DFT results

wurtzite-structure AlN containing 25 at.% strontium and 25 at.% tin relative to total cations, 0 GPa, Al24Sr12Sn12N48 quasirandom supercell, single configuration by r2SCAN+rVV10 (remark: the gap is narrow, which makes responses unsure) => (Z*11 + Z*22)/2 of N, mean, with axis 3 along c -2.69 e, mean Born dynamical charge of N along [0001] or [001] (c axis) -2.77 e